First-principles data

According to PBEsol on HSE06 geometries, v_O–Al_Ti in rutile TiO2 (charge +2, spin 1/2, about C1 symmetry, nucleus: Ti with 6 O at 1.86 to 2.08 Å, 4.31 Å from the atom with the most spin) has a ⁴⁷Ti isotropic hyperfine coupling constant of -1.43 MHz, a ⁴⁷Ti anisotropic hyperfine coupling b (A∥ = a + 2b) of -0.27 MHz, a nuclear quadrupole coupling constant CQ of ⁴⁷Ti of -13.3 MHz and a net unpaired spin inside the atomic Voronoi polyhedron of 0.001 electrons.